| compound | symmetry | method | compression modulus [GPa] |
|---|---|---|---|
| tetragonal Mg<sub>3</sub>NiPd<sub>2</sub> | P4/mmm | DFT-r2SCAN | 101 |